HfPdCu (110) (P4/mmm), 4.7 Å film; r2SCAN; surface formation energy: 1.67 J m⁻²